DFT results

Within hybrid DFT (HSE06), Ca$_3$Sb$_2$P in #173 (remark: doubtful: it includes the strain energy of another functional's geometry) is found to have an energy relative to the composition-weighted average of CaP and CaSb in their P$\bar{6}$2m forms of 50.03 meV/atom.

Within hybrid DFT (HSE06), Ca$_6$SbP$_5$ in #157 (remark: doubtful: it includes the strain energy of another functional's geometry) is found to have an energy relative to the composition-weighted average of CaP and CaSb in their P$\bar{6}$2m forms of 36.97 meV/atom.